Calculations on Au2CdSiS2Se2 (Fmm2, orthorhombic) with HSE06 yield a theoretical band gap of 0.88 eV.

With HSE06+D3(BJ), we obtain for C4H16Cl4FeN2 (P21/c, monoclinic) a largest spin moment on one atom of 3.599 μB.

With GLLB-SC, we obtain for Ag4Cd2SiGeS8 (Pm, monoclinic) ((001) in-plane biaxial strain of -2%) a theoretical smallest direct gap of 2.110 eV.

With PET-MAD-S 1.6+D3(BJ) (machine-learned potential), we obtain for C6H5N3OS (P21, monoclinic) (at 4 GPa) (remark: without LO-TO splitting) a highest zone-center phonon frequency of 3215 cm⁻¹.

Calculations on CrPt5P (P4/mmm) with OFR2 yield a density of states within about 0.2 eV of the Fermi level of 0.735 states/eV per atom, a spin polarisation near the Fermi level of 78.17 % and a largest spin moment on one atom of 3.176 μB.

With SevenNet-l3i5 (machine-learned potential), we obtain for PtMg7 (Fm-3m, cubic) a longitudinal speed of sound in a polycrystal of 4.518 km/s, a transverse speed of sound in a polycrystal of 1.945 km/s and an elastic Debye temperature of 240.9 K.

With LDA, we obtain for CTe2 (P-3m1, trigonal) a density of states within about 0.2 eV of the Fermi level of 0.630 states/eV per atom and a mean Fermi velocity of 6.695 10⁵ m/s.

With AM05, we obtain for NiAu3In (I4mm) (-1% biaxial strain in the (100) plane) a density of states within about 0.2 eV of the Fermi level of 0.571 states/eV per atom.

Calculations on C3H12BN (R3m) (at 3 GPa) with PBEsol+D3(BJ)+SOC yield a volume of 6.3 Å³ per atom.

With HSE06, we obtain for Ag2TiN2 (P-3m1, trigonal) an elastic constant C33 of 207.1 GPa, an elastic constant C44 of 34.99 GPa, a Poisson's ratio (Hill average) of 0.325, a longitudinal speed of sound in a polycrystal of 5.440 km/s, a transverse speed of sound in a polycrystal of 2.773 km/s and an elastic Debye temperature of 399.0 K.

Calculations on Mo4Pd5Pt3 (C2, monoclinic) with SOGGA yield a density of states within about 0.4 eV of the Fermi level of 0.614 states/eV per atom.

Calculations on Ni3PdPt4Pb4 (Cm, monoclinic) with r²SCAN yield a theoretical band gap of 0.00 eV.